Computed values

Formula & Symmetry & Case & Functional & Formation energy [eV] \\
\hline
rhombohedral VTa₂HfC₃ & R3m & neutral tantalum vacancy (Vac_Ta) (site 1 of 2), 28-site supercell, all Δμ = 0 relative to the elemental phases & r2SCAN+SOC & 4.06 \\
rhombohedral FeBi₂TiO₆ & R3 & neutral bismuth vacancy (V_Bi) (site 2 of 2), 30-site supercell, all Δμ = 0 relative to the elemental phases & r2SCAN & -0.09 \\